DFT results

Calculations on the reaction TaH3Cp2(g) + 6 SiH2I2(g) → TaSi2(s) + cyclo[CH(SiH3)CHCHCHCH](g) + 3 SiI4(g) + 5/3 CH3CCH(g) + 31/6 H2(g) with ωB97M(2) with measured sublimation enthalpies and rev-vdW-DF2's formation energy of the solid (remark: the same calculation in ωB97M-V missed its lab check) yield a ΔH_r at 298 K of 1.81 eV. With BEEF-vdW on rev-vdW-DF2 geometries, we obtain for an ordered monolayer of the alkene C10H20 (Si-H* + R-CH=CH2 → Si-CH2CH2R*, R = octyl) on hydrogen-terminated silicon (110) surface with a single hydrogen atom on every outermost silicon atom (molecular coverage 4.79 nm⁻², 2 per periodic cell) (remark: this kind of calculation missed its lab check; such changes were mostly too negative) a coating-induced vacuum level shift without band bending of -0.73 eV. Calculations on O adatom on the Rh(211) surface with an initial CO areal density of 9.4 nm⁻² (1.07 nm² of surface per periodic cell) with r2SCAN+rVV10//rev-vdW-DF2 (remark: the same calculation in rev-vdW-DF2 missed its lab check on clean surfaces; the slab's lower magnetic state isn't used) yield an energy of formation from H2O(g) and H2(g) of 0.93 eV and a shift in adsorption energy vs. the clean surface (positive if weaker) of 0.82 eV. With r2SCAN ΔSCF on HSE06 geometries, we obtain for an O atom (bonded to 1 H at 0.97 Å and 2 Al at 1.83 to 1.91 Å; bonded to the added H; 2.6 Å into the amorphous Al2O3 from the interface) at an O vacancy with added 2 H (charge +2; 1.2 Å into the amorphous Al2O3 from the interface) in a stack of amorphous Al2O3 on amorphous InGaZn4O7 (remark: atoms' shifts narrowly missed their lab check; one small model of the interface; includes a wider rearrangement of the stack) an O 1s chemical shift from the average binding energy in the bulk-like region of the amorphous Al2O3 in the absence of the defect of 2.00 eV. With r2SCAN+rVV10, we obtain for a free-standing (100) film of 7 cation layers cut from rock salt (Fm-3m) MgO (3×3 cell, bare, doped with 1 Zn for Mg per 79 Å² cell, dopants in the second cation layer) (remark: this method missed its lab check) a segregation energy relative to the film centre, negative if favourable of -0.043 eV per Zn. With r2SCAN, we obtain for a Fe substitutional on B (Fe_B) in cubic BAs (No. 216) (M_tot = 5 μ_B at q = 0, M_tot = 4 μ_B at q = -1) (remark: the spin is unsure; such barriers missed their lab check, and real ones can be far lower) a ΔE_b for hole capture, q = -1 (classical, from potential energy curves along the configuration coordinate) of 0.76 eV and a non-radiative hole-capture barrier by Marcus theory, starting from charge state -1 of 0.77 eV. With rev-vdW-DF2, we obtain for the reaction SiCl4* → SiCl3* + Cl* on Si-terminated MnP-type RhSi(011) (axes b < a < c) precovered with 3.8 CH2CHCH2 per nm² (1.58 nm² of surface per periodic cell) (remark: this method missed its lab check on clean surfaces' barriers; counts from the reactant's rearranged layer; the top may be too high, as its layer is in a higher form than the reactant's; the barrier may be too low, as DFT didn't follow the whole path) an energy of the activated complex relative to the reactant in the gas phase of 1.67 eV. With HSE06-D3(BJ)//r2SCAN+rVV10, we obtain for the reaction O-H* + Si(NMe2)4 → O-Si(NMe2)3* + HNMe2 (first ligand exchange) on α-cristobalite SiO2(101) with a single-silanol density of 4.9 nm⁻² (calculated in a cell of 1.63 square nanometers) an energy of the slab's lowest unoccupied state relative to the vacuum level after reaction and removal of any gas-phase product of -0.78 eV. With optB88-vdW//rev-vdW-DF2, we obtain for the reaction Ru(CH3CH(CH2)CH3)Cl(CO)3* → RuCl(CO)3* + CH3CH(CH2)CH3* on Al/Ru-terminated RuAl(110) (remark: this method puts whole depositions too far uphill; a ligand is bound by another atom than usual) a ΔE_rxn (species adsorbed separately) of -0.19 eV. Calculations on the etch step (*Ge)2(*SiF)GeF → the surface without it + GeF2(g) (GeF2 leaving, with its neighbour's F; once the site has reacted with 1 F2) on bare Si0.5Ge0.5(100), with buckled dimers (p(2×2)) (1.22 nm² cell) with r2SCAN+rVV10 (remark: this method missed its lab check on desorption; for the first to leave a perfect terrace; one random arrangement of the alloy; other bonds change too) yield an energy change on reaction to the separated products of 4.68 eV and a desorption energy of the gas-phase product of 1.16 eV. Calculations on an extra La atom in porous organosilicate glass (SiCOH) with two methyl groups to three Si (Fermi level at mid-gap) with HSE06 on r2SCAN geometries (remark: not checked against measurements; the glass is a bond-switching model; a higher charge may be more stable) yield a most stable charge state of 1 e. With B3LYP-D4/C-PCM, we obtain for HF-induced splitting of SiH(OH)2-GeH3 (SiGe model cluster) at its Si–Ge bond with H3O⁺ as co-reactant under aqueous conditions (1 M pre-complexed etchant, +3 explicit H2O, associative route) (remark: this method missed its lab check; ωB97M-V's barriers for Ge and SiGe are far above those from measured etch rates) a ΔG at 25 °C from the lower to the upper of the two points defining the ωB97M-V barrier of 86.8 kJ/mol. Calculations on gaseous SiH2(OH)2 with ωB97X-D3(BJ) yield a μ of 1.02 D. With r2SCAN molecular dynamics, we obtain for the recoil ejection of MoCl2 from the surface of monolayer MoS2 with Cl substituting for S at 2.9 per nm² (13.12 eV recoil along the outward surface normal applied to MoCl2 as a unit, bridging ligands included, 4 Mo-S and 4 Cl-Mo surface bonds, Mo 1.90 Å beneath the topmost atom, 1.40 nm² supercell, T = 0 K, single MD trajectory) an instantaneous restoring force experienced by the MoCl2 moiety at time 159.54 fs of 0.96 eV/Å, an instantaneous restoring force experienced by the MoCl2 moiety at time 199.58 fs of 0.61 eV/Å, an instantaneous restoring force experienced by the MoCl2 moiety at time 242.05 fs of 0.44 eV/Å and an instantaneous restoring force experienced by the MoCl2 moiety at time 297.26 fs of 0.29 eV/Å. Calculations on an In dangling bond (backed by two P and one O) with Si in place of the In near the interface of Al2O3 on In-terminated InP(001) (distance into InP from interface 1: 0.4 Å (upper cation-terminated (001) face of InP, Al2O3 overlayer)) with HISS (remark: one site in one model; one charge is only metastable; a nearby site is lower; a lower state of another sort isn't counted; the same calculation in HSE06 missed its lab check) yield an ε(0/-1) − E_VBM, InP of 3.07 eV. Calculations on O diffusion along the coincidence interface of Ir(111) with bcc Ta(110) (surface cell ratio 6:5, misorientation 19.5°, Ta strain ε1 = 0.8%, ε2 = -1.3%) with r2SCAN (remark: this method missed its lab check; an idealized interface; metastable, as the host can rebuild around the defect) yield an energy penalty for substitutional occupancy by O relative to its most stable state there of 0.28 eV. Calculations on the band of the symmetric Ir-Si stretch of SiH bonded to three Ir (one mode per cell) at the reacting site after the step SiH3* → SiH2* + H* (earlier: SiH4 dissociates at its bond to H) on clean (111) surface of iridium (cell covering 1.0 square nanometres) with PBEsol (remark: not checked against measurements; one H had left the Si atom beforehand, which the equation doesn't show; the product may have lower forms) yield an integrated IR absorption intensity per cell, polarised along the surface normal of 5.6 km/mol. Calculations on an O atom (bonded to 1 In, 1 Ga and 2 Zn at 1.84 to 2.11 Å) in non-crystalline In–Ga–Zn oxide with [In]:[Ga]:[Zn] = 5:1:6 (defect-free, melt-quenched sample 5) with r2SCAN (remark: such values missed their lab check; a learned potential made the glass) yield a ¹⁷O quadrupolar coupling constant C_Q of 2.50 MHz and an asymmetry parameter η of the electric field gradient tensor of 0.23. With rev-vdW-DF2 on r2SCAN+rVV10 geometries, we obtain for the reaction Si-H + CH3OH → Si-OCH3 + H2 of one molecule with one Si-H bond in hydrogenated amorphous silicon carbide (a-SiC:H, 42 at.% H, Si40C44H60 cell) (at one 1.5 Å bond picked for a low transition state and for a low product, with the attacked Si bonded to 1 H and 3 C, and the leaving H to 1 Si) (remark: barely checked against measurements; the glass is a bond-switching model; probably about 0.2 eV too low, to judge by coupled cluster on molecules) a transition-state energy relative to the gas-phase molecule and pristine glass of 1.37 eV and an energy barrier relative to the most stable pre-reaction complex at the bond of 1.48 eV. Calculations on a Pt substitutional on Pd (Pt_Pd) in hexagonal Pd2Si (No. 189) (lowest-energy inequivalent site, rich limits bounded by the elemental phases or spontaneous vacancy formation, competing compounds not considered) with RPBE on r2SCAN geometries (remark: not checked against measurements) yield a solution energy of Pt under Pd-rich conditions, relative to bulk Pt of -0.12 eV and a solution energy of Pt under Si-rich conditions, relative to bulk Pt of -1.12 eV. Calculations on a Be–Ge defect pair (Be_Al–Ge_Al) in wurtzite AlN (No. 186) (charge +1, spin 1/2, about C1 symmetry, nucleus: Al with 4 N at 1.87 to 1.90 Å, 1.89 Å from the atom with the most spin) with PBEsol on HSE06 geometries yield a ²⁷Al nuclear quadrupole coupling constant (NQCC) of 4.79 MHz and a site spin magnetisation (Voronoi-cell integration) of 0.000 electrons. With r2SCAN, we obtain for an O vacancy near the interface of HfO2/SiO2 on the Si(110) substrate (0.5 Å into the amorphous SiO2 from interface 1, the upper (110) face of Si against SiO2, total charge 0, reaction: Si-Si + H2O → Si-OH + H-Si) (remark: one path at one site in one model; more than one step, with one saddle converged; only H's modes are counted; not checked against measurements) a change in forward barrier height due to zero-point energy, for hydrogen of -0.186 eV, a zero-point energy correction to the forward activation energy, with deuterium of -0.131 eV, a ZPE correction to the reverse activation energy (H) of -0.086 eV, a ΔZPE‡_rev (D) of -0.061 eV, a ZPE correction to the reaction energy (H) of -0.099 eV and a zero-point energy contribution to ΔE of reaction, with deuterium of -0.070 eV. Calculations on the etch reaction BaF2(s) + 2 CH3OH(g) → Ba(OCH3)2(g) + 2 HF(g) of bulk BaF2 (Fm-3m) with HSE06-D3(BJ)//r2SCAN+rVV10 (remark: only r2SCAN+rVV10 has a lab check's verdict) yield an overall energy of reaction per atom etched of 5.47 eV. Calculations on bond cleavage in SiBr2N(CH3)2* yielding N(CH3)2* and SiBr2* on the Sc/Si-terminated (010) facet of ScSi (axes chosen so that c < a < b) with harmonic transition-state theory on RPBE//rev-vdW-DF2 (remark: only an estimate, as no saddle converged; further bonds break past the saddle) yield a log10 k_fwd (s⁻¹) at 200 °C of 7.5, a log10 k_fwd (s⁻¹) at 300 °C of 8.5, a log10 k_fwd (s⁻¹) at 400 °C of 9.2 and a log10 of the site-normalized backward rate constant in s⁻¹ at unit coverages, 300 °C of 0.7.